Computed values

| Crystal | System | Method | Remark | Sc–C distance in the transition state, breaking bond [Å] | C-H bond length in the transition state (forming bond) [Å] | Imaginary frequency of the transition state (magnitude, rigid slab) [cm-1] | q_Bader(ads) at the TS [e] | ZPE correction to Ea,fwd [eV] |
|---|---|---|---|---|---|---|---|---|
| the reaction Sc(MeCp)* + H* → Sc* + MeCpH* on Sc/Si-terminated ScSi(010) (axes c < a < b) | MeCpH: 1-methylcyclopentadiene | rev-vdW-DF2 | the saddle is only one stage's, and another may be higher; a lower path, on which other bonds change too, may exist; DFT didn't follow the whole path | 4.11 | 1.15 | 47 | -0.38 | 0.06 |